With PBE force theorem, mean field, we obtain for FeMn3Sb4 (No. 64) (transition: Curie) a TC (MFA, magnetic force theorem) of 537 K. With DFT-r2SCAN, we obtain for Cu4LaP3 (No. 129) a net magnetic moment μ of 0.0 Bohr magnetons per atom. Calculations on Li3Be2Al2F13 (P312) with DFT-r2SCAN yield a mass density of 2.54 g cm⁻³, an energy relative to competing phases of 68 meV/atom and an E_coh of 5.04 eV atom⁻¹. Calculations on Be3Cr2Li (No. 194) with DFT-r2SCAN yield a net magnetic moment μ of 0.0 Bohr magnetons per atom. Calculations on BiCaOCl3 (No. 65) with r2SCAN+rVV10 yield an atomic volume of 24 Å^3/atom. With DFT-PBE, we obtain for V2Sr2BaO8 (No. 166) an atomic volume of 15 Å^3/atom. Calculations on CuLi3O2 (No. 132) with DFT-HSE06 yield a calculated smallest valence-to-conduction band separation at the same k-point of 3.37 eV. With DFT-r2SCAN, we obtain for HfThSrBaO6 (No. 146) an atomic volume of 16 Å^3/atom. Calculations on U3Sb2N2 (No. 139) with DFT-PBE yield a calculated energy band gap of 0.0 eV. Calculations on Mn3Mg2CuO8 (No. 12) with DFT-r2SCAN yield an E_form of -2.1 eV atom⁻¹. Calculations on Be4Zr2H3 (No. 187) with DFT-PBE yield a shear elastic modulus of 110 GPa and a Young's modulus E of 260 GPa. Calculations on SnMn (No. 194) with DFT-PBE yield an E_form of 0.2 eV atom⁻¹.